Computed values

r2SCAN's bands fitted to HSE06's (with spin-orbit coupling) predicts that BaMgCdAs<sub>2</sub> [#156] (temperature: 300, bands: hse06, carriers: electrons, doping: 19) has a HSE06 band gap of the underlying bands, including spin–orbit coupling of 1.17 eV.

r2SCAN's bands fitted to HSE06's (with spin-orbit coupling) gives LiI [#129] (temperature: 300, bands: hse06, carriers: holes, doping: 19) a HSE06 band gap of the underlying bands, including spin–orbit coupling of 4.58 eV.

r2SCAN's bands fitted to HSE06's (with spin-orbit coupling) gives BePdS<sub>2</sub> [#131] (temperature: 300, bands: hse06, carriers: holes, doping: 19) a HSE06 band gap of the underlying bands, including spin–orbit coupling of 1.70 eV.

r2SCAN's bands fitted to HSE06's (with spin-orbit coupling) predicts that Li<sub>6</sub>BeO<sub>4</sub> [#186] (temperature: 300, bands: hse06, carriers: holes, doping: 19) has a HSE06 band gap of the underlying bands, including spin–orbit coupling of 6.79 eV.

r2SCAN's bands fitted to HSE06's (with spin-orbit coupling) gives Li<sub>2</sub>Ca<sub>2</sub>Se<sub>3</sub> [#166] (temperature: 300, bands: hse06, carriers: holes, doping: 19) a HSE06 band gap of the underlying bands, including spin–orbit coupling of 3.29 eV.

r2SCAN's bands fitted to HSE06's (with spin-orbit coupling) predicts that TlScTe<sub>2</sub> [#166] (temperature: 600, bands: hse06, carriers: electrons, doping: 19) has a HSE06 band gap of the underlying bands, including spin–orbit coupling of 0.36 eV.

r2SCAN's bands fitted to HSE06's (with spin-orbit coupling) predicts that antifluorite Li2S [Fm-3m] has a HSE06 band gap of the underlying bands, including spin–orbit coupling of 4.30 eV.

r2SCAN's bands fitted to HSE06's (with spin-orbit coupling) gives Rb2CaBiI [P4/nmm] (temperature: 300, bands: hse06, carriers: electrons, doping: 19) a HSE06 band gap of the underlying bands, including spin–orbit coupling of 1.40 eV.